Tm<sub>2</sub>Ir<sub>2</sub>Cu intermetallic [Immm, no. 71], (103) slab by r²SCAN -> work function Φ 3.65 eV
Hf4GaN2 [Cmcm], (023) surface by GGA-PBEsol -> work function Φ 3.59 eV
CaB<sub>12</sub> (calcium boride) [Fm-3m, no. 225], (110) slab by r²SCAN -> work function Φ 3.78 eV
Ho<sub>2</sub>MgGe<sub>2</sub> (holmium magnesium germanide) [P4/mbm, no. 127], (100) slab, different surface termination by r²SCAN -> work function Φ 3.91 eV
ScGe<sub>2</sub> (scandium germanide) [Cmcm, no. 63], (130) slab by r²SCAN -> work function Φ 4.18 eV
Zr<sub>2</sub>GaN (zirconium gallium nitride) [P6<sub>3</sub>/mmc, no. 194], (10-10) slab by r²SCAN -> work function Φ 3.57 eV
Er<sub>2</sub>Pd<sub>5</sub>Au<sub>5</sub> intermetallic [C2/m, no. 12], (20-1) slab by RPBE -> work function Φ 4.49 eV
Ca2Pd4Ga3 [Cmce], (101) surface by r²SCAN -> work function Φ 3.97 eV
CaPt<sub>4</sub>Ga<sub>2</sub> intermetallic [P4<sub>2</sub>/mnm, no. 136], (211) slab by GGA-PBEsol -> work function Φ 4.49 eV
InMo<sub>6</sub>S<sub>8</sub> Chevrel phase, (01-12) slab by r²SCAN -> work function Φ 5.36 eV
Tb2Zn2Ga3 [Cmcm], (021) surface by r²SCAN -> work function Φ 3.83 eV
NaCu<sub>3</sub>Sb<sub>2</sub> (sodium copper antimonide) [C2/m, no. 12], (201) slab by r²SCAN -> work function Φ 3.95 eV
Li<sub>2</sub>Au<sub>4</sub>In<sub>3</sub> intermetallic [C2/m, no. 12], (11-3) slab by r²SCAN -> work function Φ 4.02 eV
CoSn intermetallic [P6<sub>3</sub>/mmc, no. 194], (10-10) slab by r²SCAN -> work function Φ 4.39 eV
YSc<sub>4</sub>O (yttrium scandium oxide) [Cmcm, no. 63], (150) slab by r²SCAN -> work function Φ 3.65 eV
Ca<sub>2</sub>Pt<sub>2</sub>Sn intermetallic [C2/c, no. 15], (101) slab by r2SCAN+rVV10 -> work function Φ 3.53 eV